Within DFT (r2SCAN), RuSi$_2$ (Fm$\bar{3}$m) is found to have a volume per atom of 14.9 Å3/atom.
Within RPA@r2SCAN, NiO$_2$F (C222$_1$) (remark: doubtful: it includes the strain energy of another functional's geometry) is found to have a formation energy per atom of -0.71 eV atom⁻¹.
Sc$_5$MnPd$_4$ (P4/mmm) (AFM, alternating (110) planes) was studied in DFT-PBEsol, where its ρ equals 6.910 g/cm^3 and its ⟨d$_{NN}$⟩ equals 2.780 angstrom.
Cu$_2$ZnPbSe$_3$Te (Cm) was studied in DFT (r2SCAN), where its near-Fermi-level density of states (DOS, window half-width ≈ 0.2 eV) equals 0.283 states/eV per atom.
Within MACE-MPA-0 (machine-learned potential), NiIn$_4$Ag (P4/mmm) (+1.5% (001) biaxial strain, out-of-plane dimension fixed) is found to have a ΔE vs. the undeformed cell of 3.377 meV per atom and an avg. in-plane stress (+ = tension) of 1.615 GPa.
Fe$_4$Pt$_4$Ni (I4/mmm) was studied in DFT-PBEsol, where its volume per atom equals 13.1 Å3/atom.
Within DFT-PBEsol, V$_2$PdCuS$_4$ (P312) is found to have a near-Fermi-level density of states (DOS, window half-width ≈ 0.4 eV) of 0.452 states/eV per atom.
Ag$_3$C (P6$_3$22) was studied in rSCAN, where its formation energy per atom equals 0.99 eV atom⁻¹.